DFT results

LuInO3 [P63cm] by r2SCAN -> largest phonon frequency in the Brillouin zone 645 1/cm, mean vibrational frequency 317 1/cm, Debye temperature from the first moment of the phonon density of states 608 K, largest gap in the vibrational density of states (VDOS) 25 1/cm, ZPVE 58.9 meV per atom, gravimetric heat capacity at constant volume (298 K) 0.296 J g⁻¹ K⁻¹
TbNi2Ge2 [I4/mmm] by r2SCAN -> largest phonon frequency in the Brillouin zone 263 1/cm, mean vibrational frequency 162 1/cm, Debye temperature from the first moment of the phonon density of states 311 K, largest gap in the vibrational density of states (VDOS) 0 1/cm, ZPVE 30.2 meV per atom, gravimetric heat capacity at constant volume (298 K) 0.279 J g⁻¹ K⁻¹
Fe6Si2B [P-62m] by r2SCAN -> largest phonon frequency in the Brillouin zone 616 1/cm, mean vibrational frequency 277 1/cm, Debye temperature from the first moment of the phonon density of states 532 K, largest gap in the vibrational density of states (VDOS) 126 1/cm, ZPVE 51.5 meV per atom, gravimetric heat capacity at constant volume (298 K) 0.474 J g⁻¹ K⁻¹
Ba2CuO2Br [R-3m] by r²SCAN+rVV10 -> largest phonon frequency in the Brillouin zone 688 1/cm, maximum ω_LO(Γ) 688 1/cm, mean vibrational frequency 198 1/cm, Debye temperature from the first moment of the phonon density of states 380 K, largest gap in the vibrational density of states (VDOS) 215 1/cm, ZPVE 36.9 meV per atom